Task: estimate the r2SCAN result for a Zn atom (bonded to 3 O and 1 H; to 4 O without the defect; 1.67 Å from the defect) at interstitial H (charge -1; as H on metal; nearest metals Zn at 1.6 Å, Zn at 1.7 Å, Ga at 2.7 Å, Zn at 3.0 Å and Ga at 3.5 Å) in non-crystalline Ga-Zn oxide of metal composition Ga:Zn = 1:2 (remark: such values missed their lab check; a learned potential made the glass; usually not the lowest form at this charge; includes a lasting rearrangement of the glass).
Answer: ⁶⁷Zn quadrupole coupling C_Q (eQV_zz/h) 16.9 MHz and EFG asymmetry parameter η 0.31

Q: What does HSE06 on r2SCAN geometries give for a Zn atom (bonded to 4 O; 3.33 Å from the defect) at an O vacancy (charge 0; the missing O was bonded to 1 In and 2 Zn; nearest metals Zn at 1.2 Å, In at 1.8 Å, Zn at 2.5 Å, Zn at 3.3 Å and Zn at 3.3 Å) in a-In–Ga–Zn–O with cation ratio In:Ga:Zn = 2:1:3 (remark: such values missed their lab check; a learned potential made the glass)?
A: The ⁶⁷Zn quadrupole coupling C_Q (eQV_zz/h) is -29.1 MHz.

Task: estimate the HSE06 on r2SCAN geometries result for a Zn atom (bonded to 3 O; to 4 O without the defect; 2.71 Å from the defect) at interstitial H (charge +1; as a hydroxyl; nearest metals Zn at 2.5 Å, Zn at 2.6 Å, Zn at 2.6 Å, Zn at 2.7 Å and Zn at 2.7 Å) in non-crystalline Ga-Zn oxide of metal composition Ga:Zn = 1:5 (remark: such values missed their lab check; a learned potential made the glass; includes a lasting rearrangement of the glass).
Answer: ⁶⁷Zn quadrupole coupling C_Q (eQV_zz/h) 50.0 MHz

Task: estimate the HSE06 on r2SCAN geometries result for a Zn atom (bonded to 3 O at 1.87 to 1.93 Å) in non-crystalline In-Zn oxide of metal composition In:Zn = 1:1 (defect-free, melt-quenched sample 5) (remark: such values missed their lab check; a learned potential made the glass).
Answer: ⁶⁷Zn quadrupole coupling C_Q (eQV_zz/h) 52.1 MHz

Q: What does HSE06 on r2SCAN geometries give for a Zn atom (neighbours O at 1.95, 1.99 and 2.19 Å; H at 1.57 Å; nearest metal Ga at 2.84 Å; 1.57 Å from the defect) at an O vacancy holding one H (charge -1; as H on metal; the missing O was bonded to 2 Ga and 1 Zn; nearest metals Ga at 1.5 Å, Ga at 1.6 Å, Zn at 2.0 Å, Ga at 3.5 Å and Zn at 3.5 Å) in a-In–Ga–Zn–O with cation ratio In:Ga:Zn = 1:3:2 (remark: such values missed their lab check; a learned potential made the glass; metals trap two of the electrons, and in HSE06 such forms are almost never as stable as charge +1)?
A: The ⁶⁷Zn quadrupole coupling C_Q (eQV_zz/h) is 30.2 MHz and the EFG asymmetry parameter η is 0.87.

Q: What does r2SCAN give for a Zn atom (bonded to 3 O; to 4 O without the defect; 2.19 Å from the defect) at an O vacancy (charge +2; the missing O was bonded to 1 Ga and 3 Zn; nearest metals Ga at 2.1 Å, Zn at 2.2 Å, Zn at 2.3 Å, Zn at 2.4 Å and Zn at 3.7 Å) in non-crystalline Ga-Zn oxide of metal composition Ga:Zn = 1:1 (remark: such values missed their lab check; a learned potential made the glass)?
A: The ⁶⁷Zn quadrupole coupling C_Q (eQV_zz/h) is 56.2 MHz and the EFG asymmetry parameter η is 0.29.

Q: What does r2SCAN give for a Zn atom (with a share of the trapped electrons; neighbours O at 1.93, 2.05 and 2.25 Å; nearest metal Zn at 2.44 Å; 1.53 Å from the defect) at an O vacancy (charge 0; the missing O was bonded to 1 In and 3 Zn; nearest metals Zn at 1.5 Å, Zn at 2.0 Å, Zn at 2.4 Å, In at 2.5 Å and Zn at 3.1 Å) in amorphous In-Zn oxide (In:Zn = 1:5) (remark: such values missed their lab check; a learned potential made the glass; the sign means little, as η is near 1)?
A: The ⁶⁷Zn quadrupole coupling C_Q (eQV_zz/h) is 23.0 MHz and the EFG asymmetry parameter η is 0.96.

Q: What does LAK on r2SCAN geometries give for a Zn atom (bonded to 4 O; 3.34 Å from the defect) at an O vacancy (charge 0; the missing O was bonded to 2 Ga and 1 Zn; nearest metals Ga at 1.4 Å, Zn at 1.7 Å, Ga at 1.8 Å, Zn at 3.3 Å and Ga at 3.5 Å) in non-crystalline Ga-Zn oxide of metal composition Ga:Zn = 2:1 (remark: such values missed their lab check; a learned potential made the glass)?
A: The ⁶⁷Zn quadrupole coupling C_Q (eQV_zz/h) is 24.6 MHz.

Task: estimate the HSE06 on r2SCAN geometries result for a Zn atom (bonded to 4 O at 1.88 to 2.13 Å) in amorphous In-Ga-Zn oxide (In:Ga:Zn = 1:3:6) (defect-free, quenched sample 6) (remark: such values missed their lab check; a learned potential made the glass).
Answer: ⁶⁷Zn quadrupole coupling C_Q (eQV_zz/h) 32.4 MHz

Task: estimate the LAK on r2SCAN geometries result for a Zn atom (bonded to 4 O; 2.59 Å from the defect) at interstitial H (charge -1; as a hydroxyl; nearest metals Zn at 2.5 Å, Zn at 2.6 Å, Ga at 2.7 Å, In at 2.9 Å and Zn at 3.0 Å) in a-In–Ga–Zn–O with cation ratio In:Ga:Zn = 1:1:2 (remark: such values missed their lab check; a learned potential made the glass; metals trap two of the electrons, and in HSE06 such forms are almost never as stable as charge +1; includes a lasting rearrangement of the glass).
Answer: ⁶⁷Zn quadrupole coupling C_Q (eQV_zz/h) 11.6 MHz

Task: estimate the LAK on r2SCAN geometries result for a Zn atom (bonded to 4 O; 2.61 Å from the defect) at an O vacancy holding one H (charge +1; as H on metal; the missing O was bonded to 2 In and 1 Zn; nearest metals In at 2.1 Å, Zn at 2.5 Å, Zn at 2.6 Å, In at 2.7 Å and Zn at 3.2 Å) in a-In–Ga–Zn–O with cation ratio In:Ga:Zn = 2:1:2 (remark: such values missed their lab check; a learned potential made the glass).
Answer: ⁶⁷Zn quadrupole coupling C_Q (eQV_zz/h) -17.9 MHz

Q: What does HSE06 on r2SCAN geometries give for a Zn atom (bonded to 4 O; 2.61 Å from the defect) at interstitial H (charge -1; as a hydroxyl; nearest metals Zn at 2.5 Å, Zn at 2.6 Å, Zn at 2.7 Å, Zn at 2.7 Å and In at 2.9 Å) in non-crystalline In-Zn oxide of metal composition In:Zn = 1:3 (remark: such values missed their lab check; a learned potential made the glass; it may ionize in a larger cell; metals trap two of the electrons, and in HSE06 such forms are almost never as stable as charge +1; includes a lasting rearrangement of the glass)?
A: The ⁶⁷Zn quadrupole coupling C_Q (eQV_zz/h) is 28.2 MHz.

Q: What does HSE06 on r2SCAN geometries give for a Zn atom (bonded to 4 O; 3.01 Å from the defect) at an O vacancy with one H 2.9 Å away (charge -1; as H on metal; the missing O was bonded to 1 In and 2 Ga; the metals nearest to the vacant site are Ga at 1.4 Å, Ga at 1.6 Å, In at 2.2 Å, Ga at 2.8 Å and Ga at 3.5 Å) in amorphous In-Ga-Zn oxide (In:Ga:Zn = 2:3:1) (remark: such values missed their lab check; a learned potential made the glass; metals trap two of the electrons, and in HSE06 such forms are almost never as stable as charge +1)?
A: The ⁶⁷Zn quadrupole coupling C_Q (eQV_zz/h) is -28.0 MHz.

Q: What does HSE06 on r2SCAN geometries give for a Zn atom (bonded to 4 O; 3.80 Å from the defect) at an O vacancy (charge 0; the missing O was bonded to 1 In, 1 Ga and 1 Zn; nearest metals Zn at 1.5 Å, Ga at 1.7 Å, In at 2.5 Å, In at 3.1 Å and Ga at 3.4 Å) in a-In–Ga–Zn–O with cation ratio In:Ga:Zn = 3:2:1 (remark: such values missed their lab check; a learned potential made the glass)?
A: The ⁶⁷Zn quadrupole coupling C_Q (eQV_zz/h) is 19.4 MHz.

Q: What does r2SCAN give for a Zn atom (bonded to 4 O; 3.28 Å from the defect) at interstitial H (charge -1; as H on metal; nearest metals Zn at 1.6 Å, Zn at 1.7 Å, In at 2.8 Å, Zn at 2.8 Å and Zn at 3.3 Å) in non-crystalline In-Zn oxide of metal composition In:Zn = 1:2 (remark: such values missed their lab check; a learned potential made the glass; usually not the lowest form at this charge)?
A: The ⁶⁷Zn quadrupole coupling C_Q (eQV_zz/h) is -22.1 MHz and the EFG asymmetry parameter η is 0.69.

Q: What does HSE06 on r2SCAN geometries give for a Zn atom (bonded to 4 O at 1.92 to 2.07 Å) in a-In–Ga–Zn–O with cation ratio In:Ga:Zn = 1:4:1 (defect-free, melt-quenched sample 6) (remark: such values missed their lab check; a learned potential made the glass)?
A: The ⁶⁷Zn quadrupole coupling C_Q (eQV_zz/h) is -21.4 MHz.